Computed values

CuPt-ordered In2AsSb, Si replacing Sb, 1 in 7 by PBEsol => a 4.414 Å, cell parameter along the c axis 21.87 Å, average distance from the dopant site to its 4 nearest neighbors 2.566 Å, relative change in mean atomic volume -1.978 %